Simulation summary

Task: estimate the r2SCAN, of the electrons alone, at long wavelengths result for Rb2W2O7 in P21/c.
Answer: refractive index 1.933 and birefringence 0.243

Task: estimate the r2SCAN result for LaSbS in P4/nmm.
Answer: density 6.08 g/cm³, energy above competing phases -82 meV/atom, cohesive energy 4.97 eV/atom and states at Fermi level 0.09 per eV per atom

Q: What does r2SCAN give for LaAu2Al in Fm-3m?
A: The volume is 22.0 Å³/atom.

Q: What does r2SCAN give for Ca2PtAg in Fm-3m?
A: The density is 7.06 g/cm³, the energy above competing phases is 39 meV/atom, the cohesive energy is 3.82 eV/atom and the states at Fermi level is 0.53 per eV per atom.